Calculated properties

* orthorhombic CdHgTe4Zn2 in Pmm2, Pm order with 62% unlike pairs: r2SCAN volume per atom 32 Å^3/atom
* orthorhombic As2FeHf4Zr2 in Amm2, -3% uniaxial strain along [010]: HSE06 volume per atom 19 Å^3/atom
* rhombohedral Bi2CaO6Zr in R3: LDA electron effective mass m* 1.00 m0
* rhombohedral C4Si in R3m, -1.2% uniaxial strain along [0001]: PBEsol volume per atom 7 Å^3/atom